DFT results

Within GFN1-xTB (tight binding), Co3PdSi4 [R3] (+0.5% uniaxial strain along [0001]) is found to have an energy difference ΔE with respect to the unstrained lattice of 0.133 meV atom⁻¹ and a tension-positive uniaxial stress of 0.611 GPa. LaYAl₂O₆ [R32, #155] (+1.8% shear strain between [1-100] and [0001]) was studied in DFT-PBE, where its energy difference ΔE with respect to the unstrained lattice equals -0.261 meV atom⁻¹ and its shearing stress (τ) equals 1.380 GPa. Within AM05, ZrHfO₄ [P-4m2, #115] (+2% biaxial strain in the (001) plane, other dimensions held) is found to have an energy difference ΔE with respect to the unstrained lattice of 15.36 meV atom⁻¹ and an average in-plane stress (tensile positive) of 11.02 GPa. LiMg₁₄SbO₁₆ [P4/mmm, #123] (+1.5% biaxial strain in the (110) plane) was studied in PET-OMAD-S (machine-learned potential), where its energy difference ΔE with respect to the unstrained lattice equals 4.463 meV atom⁻¹ and its average in-plane stress (tensile positive) equals 4.746 GPa. Within DFT (LDA), Hg₂ZnTe₃ [Imm2, #44] (+1.5% biaxial strain in the (010) plane, other dimensions held) is found to have an energy difference ΔE with respect to the unstrained lattice of 4.713 meV atom⁻¹ and an average in-plane stress (tensile positive) of 1.572 GPa. Within MACE-MPA-0 (machine-learned potential), Mg₄SeTe₃ [P-4m2, #115] (+1.5% biaxial strain in the (100) plane, other dimensions held) is found to have an energy difference ΔE with respect to the unstrained lattice of 3.896 meV atom⁻¹ and an average in-plane stress (tensile positive) of 1.239 GPa. Ge₂SbGaTe₅ [P3m1, #156] (+1.6% biaxial strain in the (0001) plane) was studied in rev-vdW-DF2, where its energy difference ΔE with respect to the unstrained lattice equals 2.737 meV atom⁻¹ and its average in-plane stress (tensile positive) equals 0.987 GPa. Within PET-OMat-S (machine-learned potential), wurtzite ZnS [P63mc] (-2% biaxial strain in the (0001) plane) is found to have an energy difference ΔE with respect to the unstrained lattice of 7.540 meV atom⁻¹ and an average in-plane stress (tensile positive) of -3.023 GPa. Within PET-OMat-S (machine-learned potential), cubic CeO₂ (+2% uniaxial strain along [110], other dimensions held) is found to have an energy difference ΔE with respect to the unstrained lattice of 4.220 meV atom⁻¹ and a tension-positive uniaxial stress of 4.829 GPa. NaTaN₂ [R-3m, #166] (+4.5% biaxial strain in the (0001) plane) was studied in DFT-PBEsol, where its energy difference ΔE with respect to the unstrained lattice equals 66.51 meV atom⁻¹ and its average in-plane stress (tensile positive) equals 18.65 GPa. CdSb [Pbca, #61] (+1.5% biaxial strain in the (001) plane) was studied in PET-OMAD-S (machine-learned potential), where its energy difference ΔE with respect to the unstrained lattice equals 3.076 meV atom⁻¹ and its average in-plane stress (tensile positive) equals 1.123 GPa. Within PET-OMat-S (machine-learned potential), Y₂AlSi₂ [Immm, #71] (+1.5% biaxial strain in the (001) plane) is found to have an energy difference ΔE with respect to the unstrained lattice of 4.736 meV atom⁻¹ and an average in-plane stress (tensile positive) of 2.461 GPa. MgZnCd2O4 [Cmc21] (-3.6% biaxial strain in the (010) plane, other dimensions held) was studied in DFT-r2SCAN (remark: doubtful), where its energy difference ΔE with respect to the unstrained lattice equals 30.87 meV atom⁻¹. Within PET-MAD-S 1.6 (machine-learned potential), PdNiGe₂ [P2₁/m, #11] (+1% biaxial strain in the (001) plane, other dimensions held) is found to have an energy difference ΔE with respect to the unstrained lattice of 2.622 meV atom⁻¹ and an average in-plane stress (tensile positive) of 2.776 GPa. Within MACE-MPA-0 (machine-learned potential), α-Mg (+2.25% uniaxial strain along [11-20], other dimensions held) is found to have an energy difference ΔE with respect to the unstrained lattice of 2.054 meV atom⁻¹ and a tension-positive uniaxial stress of 1.233 GPa. MgHgIn₄S₈ [F-43m, #216] (+1.5% biaxial strain in the (110) plane) was studied in MACE-MPA-0 (machine-learned potential), where its energy difference ΔE with respect to the unstrained lattice equals 3.356 meV atom⁻¹ and its average in-plane stress (tensile positive) equals 1.521 GPa. V₃Sb₂ [R-3m, #166] (+2% biaxial strain in the (0001) plane) was studied in MACE-MPA-0 (machine-learned potential), where its energy difference ΔE with respect to the unstrained lattice equals 8.562 meV atom⁻¹ and its average in-plane stress (tensile positive) equals 3.638 GPa. Within PET-OMat-S+D3(BJ) (machine-learned potential), WMoSe₂Te₂ [P-6m2, #187] (+1.5% biaxial strain in the (0001) plane, other dimensions held) is found to have an energy difference ΔE with respect to the unstrained lattice of 6.142 meV atom⁻¹ and an average in-plane stress (tensile positive) of 2.842 GPa. GeSi₂ [I-4m2, #119] (-0.5% biaxial strain in the (001) plane) was studied in DFT-PBEsol, where its energy difference ΔE with respect to the unstrained lattice equals 0.532 meV atom⁻¹ and its average in-plane stress (tensile positive) equals -0.795 GPa. rutile TiO₂ [P4₂/mnm, #136] (+2.4% biaxial strain in the (001) plane) was studied in DFT-PBE, where its energy difference ΔE with respect to the unstrained lattice equals 11.89 meV atom⁻¹ and its average in-plane stress (tensile positive) equals 7.180 GPa. Within DFT-PBEsol, Ga3Al2As4Sb [R3m] (+2.4% biaxial strain in the (0001) plane) is found to have an energy difference ΔE with respect to the unstrained lattice of 11.75 meV atom⁻¹ and an average in-plane stress (tensile positive) of 3.226 GPa. HfZr₃O₈ [P-4m2, #115] (+0.8% uniaxial strain along [110]) was studied in DFT-r2SCAN, where its energy difference ΔE with respect to the unstrained lattice equals 0.897 meV atom⁻¹ and its tension-positive uniaxial stress equals 3.518 GPa. Within MEAM (force field), MnFe₂Ni₉ [P4/mmm, #123] (+0.5% biaxial strain in the (001) plane) is found to have an energy difference ΔE with respect to the unstrained lattice of 0.451 meV atom⁻¹ and an average in-plane stress (tensile positive) of 1.277 GPa. zircon-type ScPO4 [I41/amd] (-1.5% uniaxial strain along [110]) was studied in PET-OMat-S (machine-learned potential), where its energy difference ΔE with respect to the unstrained lattice equals 0.812 meV atom⁻¹ and its tension-positive uniaxial stress equals -1.607 GPa.